Computed values

rev-vdW-DF2 gives the dissociation of adsorbed MoCl4 into adsorbed MoCl3 and Cl on Cl-precovered Mo(321) (7.2 Cl atoms per nm²) (periodic surface cell of 1.11 square nanometres) (remark: this method missed its lab check on clean surfaces' barriers; the saddle has no imaginary mode on a rigid slab; the layer rearranges into a higher form than its reference, and a lower one may exist; the saddle is mainly another motion than the bond's breaking) an apparent activation energy relative to the gas-phase reactant of -3.30 eV and a change in apparent activation energy relative to the clean surface, both measured from the gas phase of 2.60 eV.

rev-vdW-DF2 gives the surface reaction Ru(dmpd)2* -> Ru(CH3C(CH2)CHC(CH2)CH2)(dmpd)* + H* over the (10-15) facet of Ru precovered with 5.9 CO per nm² (1.69 nm² cell, dmpd: 2,4-dimethylpentadienyl) (remark: this method missed its lab check on clean surfaces' barriers; any barrier to entering the layer is left out) an apparent activation energy relative to the gas-phase reactant of -3.20 eV.